Computed values

TaNb₂N₃ (#38), Hf-on-Ta substitution (Hf_Ta), 1 of 5 replaced / DFT-r2SCAN / a 2.880 Å / b-axis length 2.958 Å / c 15.36 Å / ⟨d⟩ from the doped site to its 6 NNs 2.250 Å / relative change in volume per atom 0.525 %
CoAuCu₂Sn₄ (#156) / DFT-PBE / heat of formation -0.1 eV atom⁻¹